Simulation summary

compound; symmetry; lab value; method; shear modulus [GPa]; modulus of elasticity [GPa]
Ag3Ni3TeO8; C2/m; -; DFT (r2SCAN); 28; 77
Mo2N; I41/amd; Mo2N (fcc, Fm-3m): Young's modulus = 401 GPa (film, nanoindentation); DFT (PBEsol); 106; 287
Ho5 Ni19 P12; P6̄2m; -; DFT (r2SCAN); 77; 203
Ta3GaSi; Pmc21; -; DFT (r2SCAN); 130; 324
F6 Mg2 V1; P4₂/mnm; -; r2SCAN+U; 46; 120
As2 In1 O8 Y1; I4̄m2; -; DFT (r2SCAN); 60; 157
TiVH4; R-3m; -; DFT (r2SCAN); 59; 153
As2 Cd1 Ge1 Rb1; P1̄; -; r2SCAN+rVV10; 18; 46
La3 O6 V1; Cmc2₁; -; r2SCAN+U; 45; 120
Ni1 Sb1 Sn1; Pmn2₁; -; DFT (r2SCAN); 29; 78
La1 Mn4 Pr1 Si4; P4/mmm; -; DFT (r2SCAN); 69; 164
As1 Mn2; P4/nmm; -; DFT (r2SCAN); 32; 83
In3 Pd1 Sr1; I4mm; -; DFT (r2SCAN); 19; 52
Ir5 Y6; Immm; -; DFT (r2SCAN); 47; 125
Mg1 N3 Ta2; P6₃/mcm; -; DFT (r2SCAN); 220; 529
Ba1 Ca2 Cl6; P3̄1m; -; DFT (r2SCAN); 9; 25